Computed values

Cd2HgMgSe4 in I-42m, tetragonal, -2.4% biaxial strain in the (001) plane | PET-MAD-S 1.6 (machine-learned potential) | cell volume per atom 27.9 Å3/atom